Task: estimate the r2SCAN+rVV10 result for VPdRbS₄ [I4/mcm].
Answer: formation energy per atom -0.98 eV/atom

Q: What does r2SCAN+rVV10 give for Sn₂Ti₂ZnO₇ [C2/c]?
A: The magnitude of the Ti quadrupole coupling constant is 28.9 MHz, the maximum titanium nuclear quadrupole resonance (NQR) frequency is 6.13 MHz, the zz component of the Sn electric-field-gradient tensor in its principal axis system is -26.2 ×10²¹ V/m² and the Sn quadrupolar asymmetry parameter ηQ is 0.37.